First-principles data

Crystal; Space group; System; Functional; Remark; Result
GaNbO₄; #12; +1.5% biaxial strain parallel to (010); GGA-PBEsol; -; "elastic strain energy 4.768 meV atom⁻¹; mean in-plane stress σ_∥ (positive = tensile) 4.228 GPa"
Ga₂SeS; -; ultrathin sheet; HSE06@PBE; doubtful; IP 6.65 eV
Zn4P2S; P4/mmm; -; MACE-MPA-0 (machine-learned potential); -; lowest optical-branch frequency at the BZ center (negative for an imaginary mode) 20.50 cm-1
BiSbSe₃; #9; +2% biaxial (100) strain at constant perpendicular cell length; GGA-PBE; -; "hole effective mass (harmonic mean over directions) 0.743 m_e; elastic strain energy 2.975 meV atom⁻¹; mean in-plane stress σ_∥ (positive = tensile) 0.752 GPa"